ωB97X-D3(BJ) run on gaseous CoHCl⁺, triplet, rearranged, cation of: chlorohydridocobalt finished: distance between the cobalt and hydrogen atoms = 2.923 Å, distance between the cobalt and chlorine atoms = 2.336 Å, angle Cl-Co-H = 25 °
PBE0-D3(BJ) run on gaseous CoHF finished: R(Co-H), central atom-ligand = 1.565 Å, R(Co-F), central atom-ligand = 1.761 Å, intrinsic atomic orbital charge on the central Co = 1.21 e, atoms-in-molecules (AIM) charge of the central Co atom = 1.14 e